DFT results

| compound | symmetry | case | theory | remark | result |
|---|---|---|---|---|---|
| NaNd2FeO6 | P21 | - | r2SCAN+U | - | calculated density 5.92 g/cm³; decomposition energy ΔE_d (compound minus competing phases) 121 meV per atom |
| monoclinic MgIn₂SnN₄ | Pc | (230) face | r2SCAN+rVV10 | may be polar | E_surf 1.82 J/m^2 |